DFT-HSE06 gives the Ir(Al) defect in wurtzite aluminum nitride (P6_3mc) (charge -2, spin 1, about C3v symmetry, nucleus: N with 4 Al at 1.87 to 1.92 Å, 3.44 Å from the atom with the most spin, mean of 6 alike) an a_iso(¹⁴N) of 0.82 MHz, a ¹⁴N anisotropic hyperfine constant b (A∥ = a + 2b) of 0.28 MHz, a quadrupolar coupling constant CQ for nitrogen-14 of -0.15 MHz, an EFG asymmetry parameter η of 0.23, a spin density integrated over the atom's Voronoi cell of 0.010 electrons and an integrated s spin density inside the atomic PAW sphere of 0.001 electrons. DD-PBE0 on HSE06 geometries gives the O(i)-Hf(Si) associate in β-silicon nitride (P6_3/m) (charge -1, spin 1/2, about C1 symmetry, nucleus: N with 3 Si at 1.71 to 1.72 Å, 4.31 Å from the atom with the most spin) (remark: this charge is never the stable one) an a_iso(¹⁴N) of 2.12 MHz, a ¹⁴N anisotropic hyperfine constant b (A∥ = a + 2b) of 0.97 MHz, a quadrupolar coupling constant CQ for nitrogen-14 of -2.33 MHz and a spin density integrated over the atom's Voronoi cell of 0.015 electrons. PBEsol on HSE06 geometries predicts that the Li(i)-Cd(Ga) associate in wurtzite gallium nitride (P6_3mc) (charge +1, spin 1/2, about Cs symmetry, nucleus: N with 3 Ga at 1.94 to 1.95 Å and 1 Cd at 2.19 Å, with the most spin) has an a_iso(¹⁴N) of 6.08 MHz, a ¹⁴N anisotropic hyperfine constant b (A∥ = a + 2b) of 9.36 MHz, a quadrupolar coupling constant CQ for nitrogen-14 of 0.84 MHz and a spin density integrated over the atom's Voronoi cell of 0.197 electrons. DFT-HSE06 predicts that the Co(Si) defect in disilicon dinitride oxide (Cmc2_1) (charge 0, spin 5/2, about C1 symmetry, nucleus: N with 2 Si at 1.70 to 1.71 Å and 1 Co at 1.83 Å, 1.83 Å from the atom with the most spin) has an a_iso(¹⁴N) of 9.29 MHz, a ¹⁴N anisotropic hyperfine constant b (A∥ = a + 2b) of -1.86 MHz, a quadrupolar coupling constant CQ for nitrogen-14 of -0.70 MHz, an EFG asymmetry parameter η of 0.33, a spin density integrated over the atom's Voronoi cell of 0.370 electrons and an integrated s spin density inside the atomic PAW sphere of 0.020 electrons. DD-PBE0 on HSE06 geometries predicts that the H(i)-V(B) associate in boron nitride (F-43m) (charge +1, spin 3/2, about C3v symmetry, nucleus: N with 4 B at 1.56 to 1.57 Å, 2.41 Å from the atom with the most spin, mean of 6 alike) (remark: a state with opposed spins is lower; not HSE06's ground state) has an a_iso(¹⁴N) of 2.40 MHz, a ¹⁴N anisotropic hyperfine constant b (A∥ = a + 2b) of 1.18 MHz, a quadrupolar coupling constant CQ for nitrogen-14 of 0.45 MHz and a spin density integrated over the atom's Voronoi cell of 0.054 electrons.